Computed values

At the DFT (r2SCAN) level, CHf4S5 (#12) shows an interband ε2 (0.5 eV) of 5.5, an interband ε2 (0.75 eV) of 1.4, an interband ε2 (1 eV) of 0.49, an interband ε2 (1.25 eV) of 0.83, an interband ε2 (1.5 eV) of 0.99 and an interband ε2 (2 eV) of 9.1.
At the r2SCAN+rVV10 level, C9H14CuF3O3S (#2) shows a bulk over shear modulus of 2.25, a longitudinal sound speed of 3.39 km/s, a transverse sound speed of 1.79 km/s, a mean sound speed of 2.00 km/s, a Debye temperature of 283 K and a minimum lattice thermal conductivity of 0.88 W/(m K).